* rocksalt PbSe (Fm-3m): LDA theoretical bandgap 0.17 eV [experimental value: band gap 0.27 eV (halite)]
* BiSbSeTe2 (Cm), +1.5% biaxial strain in the (001) plane: HSE06@PBE theoretical bandgap 0.60 eV
* Sr2HfZrO6 (I4/m): PBEsol theoretical bandgap 3.75 eV
* ordered Sn0.5Si0.5O2 (P-6m2), cell parameters taken from GeSiO4: HSE06@PBE theoretical bandgap 6.04 eV